Computed values

Task: estimate the GGA-PBEsol result for LiTeF6 (space group Fm-3m) (remark: without LO-TO splitting).
Answer: highest phonon wavenumber at q = 0 (without LO–TO splitting) 582 cm⁻¹